Calculated properties

## overlayer of Al(CH$_3$) on Al-terminated Al$_3$Ta(110), 1.4 nm² surface supercell
RPBE//rev-vdW-DF2 results
remark: not checked against measurements; at best metastable in rev-vdW-DF2
mean formation energy per adsorbate (12.9 per nm², against Al(s), CH4(g) and H2(g)): 1.46 eV

## an adlayer of RuCp on Ru(10-15), 1.35 nm² cell
optB88-vdW//rev-vdW-DF2 results
remark: not checked against measurements
mean formation energy per adsorbate (0.7 per nm², against Ru(s), CH4(g) and H2(g)): 3.85 eV
mean formation energy per adsorbate (1.5 per nm², against Ru(s), CH4(g) and H2(g)): 3.98 eV
mean formation energy per adsorbate (2.2 per nm², against Ru(s), CH4(g) and H2(g)): 4.03 eV
mean formation energy per adsorbate (3.0 per nm², against Ru(s), CH4(g) and H2(g)): 4.10 eV
mean formation energy per adsorbate (4.4 per nm², against Ru(s), CH4(g) and H2(g)): 5.10 eV

## adsorbed CH$_3$CH(CH$_3$)O layer on the Si-terminated (021) surface of C49-phase TiSi$_2$ (lattice constants a < c < b), 1.36 nm² surface supercell
optB88-vdW//rev-vdW-DF2 results
remark: not checked against measurements; a forced packing, past saturation; lies above a mixture of thinner and denser layers in rev-vdW-DF2
mean formation energy per adsorbate (6.6 per nm², against CH4(g), H2O(g) and H2(g)): 1.55 eV

## overlayer of SiH on Si-terminated CoSi$_2$(111), 1.12 nm² surface supercell
optB88-vdW//rev-vdW-DF2 results
remark: not checked against measurements
mean formation energy per adsorbate (0.9 per nm², against SiH4(g) and H2(g)): -0.46 eV
mean formation energy per adsorbate (2.7 per nm², against SiH4(g) and H2(g)): -0.67 eV
mean formation energy per adsorbate (5.4 per nm², against SiH4(g) and H2(g)): -0.59 eV
mean formation energy per adsorbate (8.1 per nm², against SiH4(g) and H2(g)): -0.57 eV
mean formation energy per adsorbate (9.0 per nm², against SiH4(g) and H2(g)): -0.49 eV
mean formation energy per adsorbate (9.9 per nm², against SiH4(g) and H2(g)): -0.43 eV

## Br/Mo$_3$Si(110) adlayer system with atomic Br on the Si termination, 1.35 nm² surface supercell
optB88-vdW//rev-vdW-DF2 results
remark: not checked against measurements; the surface itself rearranges; at best metastable in rev-vdW-DF2
mean formation energy per adsorbate (11.1 per nm², against Br2(g)): -1.04 eV

## overlayer of CH$_3$CH(CH$_2$)CH$_3$ on Al-terminated Al$_3$Ti(110), 1.4 nm² surface supercell
r²SCAN+rVV10//rev-vdW-DF2 results
remark: not checked against measurements; at best metastable in rev-vdW-DF2; may be far too high, as forms that rebuild the surface were set aside
mean formation energy per adsorbate (6.4 per nm², against CH4(g) and H2(g)): 3.49 eV

## an adlayer of atomic I on Mo/N-terminated β-Mo2N(001), 1.08 nm² cell
optB88-vdW//rev-vdW-DF2 results
remark: not checked against measurements
mean formation energy per adsorbate (0.9 per nm², against I2(g)): -2.68 eV
mean formation energy per adsorbate (1.9 per nm², against I2(g)): -2.68 eV
mean formation energy per adsorbate (2.8 per nm², against I2(g)): -2.60 eV
mean formation energy per adsorbate (3.7 per nm², against I2(g)): -2.55 eV
mean formation energy per adsorbate (4.6 per nm², against I2(g)): -2.50 eV
mean formation energy per adsorbate (5.6 per nm², against I2(g)): -2.46 eV

## atomic oxygen adsorbed as a layer on Cu(111), 0.9 nm² surface supercell
rev-vdW-DF2 results
remark: the surface itself rearranges; at best metastable in rev-vdW-DF2; may be far too high, as forms that rebuild the surface were set aside
mean formation energy per adsorbate (10.0 per nm², against O2(g)): -1.34 eV
mean formation energy per adsorbate (13.3 per nm², against O2(g)): -0.55 eV

## CH adsorbate layer on the N termination of ε-TaN(10$\bar{1}$1), 1.12 nm² surface supercell
RPBE//rev-vdW-DF2 results
remark: not checked against measurements
mean formation energy per adsorbate (10.7 per nm², against CH4(g) and H2(g)): 2.20 eV

## an adlayer of BH on Mo(110), 1.12 nm² cell
rev-vdW-DF2 results
mean formation energy per adsorbate (22.3 per nm², against BH3(g) and H2(g)): -1.52 eV

## overlayer of CH$_3$CH(CH$_2$)CH$_3$ on Al-terminated RuAl(100), 1.07 nm² surface supercell
r²SCAN+rVV10//rev-vdW-DF2 results
remark: not checked against measurements; at best metastable in rev-vdW-DF2; a forced packing, past saturation
mean formation energy per adsorbate (7.4 per nm², against CH4(g) and H2(g)): 4.20 eV

## an adlayer of atomic F on Si-terminated NbSi2(10-12), 1.53 nm² cell
rev-vdW-DF2 results
remark: not checked against measurements
mean formation energy per adsorbate (0.7 per nm², against F2(g)): -3.98 eV
mean formation energy per adsorbate (2.0 per nm², against F2(g)): -3.99 eV

## atomic boron adsorbed as a layer on Rh(211), 1.07 nm² surface supercell
rev-vdW-DF2 results
remark: the surface itself rearranges; lies above a mixture of thinner and denser layers in rev-vdW-DF2
mean formation energy per adsorbate (5.6 per nm², against BH3(g) and H2(g)): -1.93 eV
mean formation energy per adsorbate (11.2 per nm², against BH3(g) and H2(g)): -1.79 eV

## CH$_3$O/IrAl(110), Al/Ir-terminated surface, 1.02 nm² surface supercell
rev-vdW-DF2 results
remark: not checked against measurements
mean formation energy per adsorbate (1.0 per nm², against CH4(g), H2O(g) and H2(g)): 0.32 eV
mean formation energy per adsorbate (2.9 per nm², against CH4(g), H2O(g) and H2(g)): 0.32 eV
mean formation energy per adsorbate (3.9 per nm², against CH4(g), H2O(g) and H2(g)): 0.37 eV
mean formation energy per adsorbate (5.9 per nm², against CH4(g), H2O(g) and H2(g)): 0.41 eV

## an adlayer of atomic B on Co(0001), 0.85 nm² cell
r²SCAN+rVV10//rev-vdW-DF2 results
remark: not checked against measurements; at best metastable in rev-vdW-DF2; lies above a mixture of thinner and denser layers in rev-vdW-DF2; its magnetic state may differ from rev-vdW-DF2's; may be far too high, as forms that rebuild the surface were set aside
mean formation energy per adsorbate (14.1 per nm², against BH3(g) and H2(g)): -1.04 eV

## an adlayer of atomic Br on Al/Sc-terminated Al3Sc(111), 1.16 nm² cell
RPBE//rev-vdW-DF2 results
remark: not checked against measurements
mean formation energy per adsorbate (6.9 per nm², against Br2(g)): -1.68 eV
mean formation energy per adsorbate (7.7 per nm², against Br2(g)): -1.59 eV
mean formation energy per adsorbate (10.3 per nm², against Br2(g)): -1.24 eV

## adlayer of phosphorus atoms on the Ni/Si-terminated NiSi(010) slab (bulk lattice parameters b < a < c), 1.16 nm² surface supercell
RPBE//rev-vdW-DF2 results
remark: not checked against measurements; at best metastable in rev-vdW-DF2
mean formation energy per adsorbate (15.6 per nm², against PH3(g) and H2(g)): -0.13 eV

## layer of O adatoms on the Al-terminated (110) face of gamma-phase TiAl, 1.37 nm² surface supercell
r²SCAN+rVV10//rev-vdW-DF2 results
remark: not checked against measurements; the surface itself rearranges; lies above a mixture of thinner and denser layers in rev-vdW-DF2; the slab's lower magnetic state isn't used
mean formation energy per adsorbate (6.6 per nm², against O2(g)): -4.65 eV
mean formation energy per adsorbate (8.8 per nm², against O2(g)): -4.70 eV
mean formation energy per adsorbate (11.0 per nm², against O2(g)): -4.73 eV
mean formation energy per adsorbate (13.1 per nm², against O2(g)): -4.77 eV
mean formation energy per adsorbate (15.3 per nm², against O2(g)): -4.78 eV
mean formation energy per adsorbate (17.5 per nm², against O2(g)): -4.82 eV

## overlayer of (CH$_3$)$_3$CN on Si-terminated Mo$_5$Si$_3$(110), 1.68 nm² surface supercell
r²SCAN+rVV10//rev-vdW-DF2 results
remark: not checked against measurements; at best metastable in rev-vdW-DF2; a forced packing, past saturation; may be far too high, as forms that rebuild the surface were set aside
mean formation energy per adsorbate (6.0 per nm², against CH4(g), NH3(g) and H2(g)): 4.67 eV

## overlayer of CH$_3$O on Si-terminated TaSi$_2$(10$\bar{1}$2), 1.53 nm² surface supercell
optB88-vdW//rev-vdW-DF2 results
remark: not checked against measurements; the surface itself rearranges
mean formation energy per adsorbate (9.2 per nm², against CH4(g), H2O(g) and H2(g)): 0.08 eV

## (110) facet of RhAl, Al/Rh-terminated, with adsorbed Al atoms, 1.01 nm² surface supercell
rev-vdW-DF2 results
remark: not checked against measurements
mean formation energy per adsorbate (1.0 per nm², against Al(s)): -0.60 eV
mean formation energy per adsorbate (4.0 per nm², against Al(s)): -0.53 eV
mean formation energy per adsorbate (11.9 per nm², against Al(s)): -0.41 eV
mean formation energy per adsorbate (13.8 per nm², against Al(s)): -0.38 eV
mean formation energy per adsorbate (15.8 per nm², against Al(s)): -0.35 eV

## atomic phosphorus adsorbed as a layer on Pt(111), 1.29 nm² surface supercell
RPBE//rev-vdW-DF2 results
remark: the surface itself rearranges
mean formation energy per adsorbate (9.3 per nm², against PH3(g) and H2(g)): -0.87 eV
mean formation energy per adsorbate (11.7 per nm², against PH3(g) and H2(g)): -0.63 eV

## CN adlayer on the Si-terminated (10$\bar{1}$1) surface of hexagonal MoSi$_2$, 1.07 nm² surface supercell
r²SCAN+rVV10//rev-vdW-DF2 results
remark: not checked against measurements; the surface itself rearranges; may be too high, as it was run without spin
mean formation energy per adsorbate (0.9 per nm², against CH4(g), NH3(g) and H2(g)): 2.13 eV
mean formation energy per adsorbate (3.7 per nm², against CH4(g), NH3(g) and H2(g)): 2.39 eV
mean formation energy per adsorbate (5.6 per nm², against CH4(g), NH3(g) and H2(g)): 2.54 eV
mean formation energy per adsorbate (7.5 per nm², against CH4(g), NH3(g) and H2(g)): 2.59 eV
mean formation energy per adsorbate (8.4 per nm², against CH4(g), NH3(g) and H2(g)): 2.63 eV

## F adatom overlayer on Al/Ni-terminated NiAl(110), 0.94 nm² surface supercell
r²SCAN+rVV10//rev-vdW-DF2 results
remark: not checked against measurements; the surface itself rearranges; at best metastable in rev-vdW-DF2
mean formation energy per adsorbate (12.8 per nm², against F2(g)): -4.04 eV

## an adlayer of CH3C on Co/Si-terminated CoSi(100), 1.17 nm² cell
r²SCAN+rVV10//rev-vdW-DF2 results
remark: not checked against measurements; the energy of spin polarization is rev-vdW-DF2's; the slab's lower magnetic state isn't used
mean formation energy per adsorbate (2.6 per nm², against CH4(g) and H2(g)): 1.82 eV
mean formation energy per adsorbate (4.3 per nm², against CH4(g) and H2(g)): 1.97 eV

## CH$_3$O-covered Al-terminated θ-CuAl$_2$(001), 1.46 nm² surface supercell
rev-vdW-DF2 results
remark: not checked against measurements
mean formation energy per adsorbate (0.7 per nm², against CH4(g), H2O(g) and H2(g)): -0.45 eV
mean formation energy per adsorbate (2.7 per nm², against CH4(g), H2O(g) and H2(g)): -0.36 eV

## CH$_3$O adlayer on the Si-terminated TiSi(210) surface (b < c < a), 0.97 nm² surface supercell
RPBE//rev-vdW-DF2 results
remark: not checked against measurements; the surface itself rearranges; at best metastable in rev-vdW-DF2; may be far too high, as forms that rebuild the surface were set aside
mean formation energy per adsorbate (14.4 per nm², against CH4(g), H2O(g) and H2(g)): 2.32 eV

## an adlayer of atomic H on Si-terminated MnP-type RhSi(011) (axes b < a < c), 1.58 nm² cell
rev-vdW-DF2 results
remark: not checked against measurements; lies above a mixture of thinner and denser layers in rev-vdW-DF2
mean formation energy per adsorbate (2.5 per nm², against H2(g)): -0.28 eV
mean formation energy per adsorbate (5.1 per nm², against H2(g)): -0.29 eV

## nickel (111) surface with adsorbed CH, 0.85 nm² surface supercell
r²SCAN+rVV10//rev-vdW-DF2 results
remark: not checked against measurements; its magnetic state may differ from rev-vdW-DF2's
mean formation energy per adsorbate (4.7 per nm², against CH4(g) and H2(g)): 1.18 eV
mean formation energy per adsorbate (16.5 per nm², against CH4(g) and H2(g)): 1.77 eV
mean formation energy per adsorbate (18.9 per nm², against CH4(g) and H2(g)): 1.93 eV

## CN adlayer on the Ni-terminated δ-Ni$_2$Si(100) surface (lattice parameters b < a < c), 1.05 nm² surface supercell
RPBE//rev-vdW-DF2 results
remark: not checked against measurements
mean formation energy per adsorbate (6.7 per nm², against CH4(g), NH3(g) and H2(g)): 3.11 eV
mean formation energy per adsorbate (7.6 per nm², against CH4(g), NH3(g) and H2(g)): 3.17 eV

## adlayer of Cp on Sc/Si-terminated ScSi(010) (axes c < a < b), 1.16 nm² surface supercell
rev-vdW-DF2 results
remark: not checked against measurements
mean formation energy per adsorbate (0.9 per nm², against CH4(g) and H2(g)): 3.97 eV
mean formation energy per adsorbate (1.7 per nm², against CH4(g) and H2(g)): 3.98 eV
mean formation energy per adsorbate (2.6 per nm², against CH4(g) and H2(g)): 4.08 eV
mean formation energy per adsorbate (3.4 per nm², against CH4(g) and H2(g)): 4.17 eV
mean formation energy per adsorbate (4.3 per nm², against CH4(g) and H2(g)): 4.69 eV
mean formation energy per adsorbate (5.2 per nm², against CH4(g) and H2(g)): 5.00 eV

## adlayer of Cp on Ir(211), 1.09 nm² surface supercell
RPBE//rev-vdW-DF2 results
remark: not checked against measurements
mean formation energy per adsorbate (0.9 per nm², against CH4(g) and H2(g)): 4.91 eV
mean formation energy per adsorbate (1.8 per nm², against CH4(g) and H2(g)): 5.05 eV
mean formation energy per adsorbate (2.7 per nm², against CH4(g) and H2(g)): 5.38 eV
mean formation energy per adsorbate (3.7 per nm², against CH4(g) and H2(g)): 6.24 eV